compound & case & theory & remark & BE of occupied level 14 (levels counted from the highest, degeneracies grouped) [eV] & BE of occupied level 15 (levels counted from the highest, degeneracies grouped) [eV] & BE of occupied level 16 (levels counted from the highest, degeneracies grouped) [eV] & BE of occupied level 17 (levels counted from the highest, degeneracies grouped) [eV] & BE of occupied level 18 (levels counted from the highest, degeneracies grouped) [eV] & BE of occupied level 19 (levels counted from the highest, degeneracies grouped) [eV] \\
\hline
gaseous InMe2(NEt2) & name: (diethylamido)dimethylindium & G0W0@ωB97X-D3(BJ)//ωB97X-D3(BJ) & not checked against measurements & 21.5 & 21.5 & 22.3 & 23.6 & 23.8 & 24.0 \\
gaseous ZnCl2(OMe2) & name: dichloro(dimethyl ether)zinc & G0W0@ωB97X-D3(BJ)//ωB97X-D3(BJ) & not checked against measurements & 17.9 & 18.5 & 22.7 & 24.1 & 24.6 & 33.6 \\